Computed values

[r2SCAN] monoclinic HfO₂ [P2₁/c], baddeleyite form, cell edges a, b, c in order of increasing length, 100° between a and c: Bader charge of O (on the site beside 4 Hf and 2 O) = -1.36 e, Bader charge of O (on the site beside 3 Hf) = -1.30 e, Bader charge of Hf (on the site beside 7 O) = 2.66 e